Simulation summary

We ran r²SCAN+D3(BJ)-ATM on tetragonal barium lanthanum niobium oxide Ba₂LaNbO₆ (I4/m, #87) and found that its static dielectric constant is 48.9. In experiments on Ba2LaNbO6 (phase not stated), the static permittivity is 37.4 (ceramic, at 7.2 GHz). When cubic magnesium palladium antimonide MgPd₂Sb (Fm3̄m, #225) is calculated with GGA-PBEsol, the bulk modulus B_0 is 123 GPa. We ran rVV10 on trigonal NbMoSeTe₃ (P3m1, #156) and found that its lowest optical-branch frequency at the BZ center (negative for an imaginary mode) is 20.67 1/cm. When cubic TiRuCoGa intermetallic (F4̄3m, #216) is calculated with HSE (remark: doubtful), the theoretical E_gap is 0.46 eV. When rhombohedral bismuth gallium telluride BiGa₃Te₆ (R3m, #160) is calculated with r²SCAN+rVV10, the volume per atom is 28.7 Å3/atom. We ran DFT-LDA on monoclinic P₂Se (P2₁/m, #11) (biaxially strained by -0.75% in the (001) plane) and found that its strain energy is 1.194 meV atom⁻¹ and its average in-plane stress (σ_xx + σ_yy)/2 (tensile > 0) is -1.153 GPa. We ran HISS on cubic CuGaAl intermetallic (F4̄3m, #216) and found that its DOS within ~0.2 eV of E_F is 0.224 states/eV per atom and its Fermi velocity averaged over the Fermi surface is 14.36 10⁵ m/s. When monoclinic Ta₂Nb₄CN₂ (C2, #5) is calculated with r²SCAN, the electron-phonon interaction constant lambda is 0.321 and the electronic mean free path ℓ at room temperature is 7.503 nm. When LuO2 (C2/m) is calculated with r²SCAN, the mean clamped-ion dielectric constant is 3.973 and the static refractive index n(0) averaged over directions is 1.993. When MgSiO3 (C2/m) is calculated with HSE06+BSE, the binding energy of the lowest zero-momentum exciton is 0.804 eV, the lowest bright exciton energy is 6.130 eV and the refractive index at 589 nm including excitonic effects is 1.747. Experimentally, MgSiO3 (enstatite) has a refractive index of 1.65 (approximate average index). When Ga3AlSeTe3S2 (Cm) is calculated with r²SCAN, the mixing energy relative to Ga₃AlSeTe₅ and Ga₃AlSeS₅ in the Cm structure is 58.51 meV atom⁻¹. We ran PET-OMAD-S+D3(BJ) (machine-learned potential) on tetragonal Ba₆ZrSe₆S₂ (I4/mmm, #139) and found that its Hill-averaged shear modulus G_H is 22.66 GPa, its Young's modulus (Voigt–Reuss–Hill average) is 57.76 GPa, its frequency of the highest optical mode at Γ in the computed cell is 242.0 1/cm, its mixing energy relative to Ba₆ZrS₈ and Ba₆ZrSe₈ in the Fm3̄m structure is 8.612 meV atom⁻¹, its ν_H is 0.275 and its polycrystalline P-wave velocity is 3.898 km/s. We ran r²SCAN on orthorhombic W₂Nb intermetallic (Cmmm, #65) and found that its resistivity ρ at 300 K is 4.2 μΩ cm. We ran r²SCAN+rVV10 on trigonal ReVS₃Se (P3m1, #156) and found that its DOS within ~0.2 eV of E_F is 0.883 states/eV per atom. We ran GGA-PBEsol on monoclinic Na₂ZnPbSeS₃ (Cm, #8) and found that its bulk modulus B_0 is 33 GPa. When tetragonal barium aluminum platinum silicide BaAl₂PtSi (I4mm, #107) is calculated with HSE, the formation enthalpy is -0.78 eV/atom.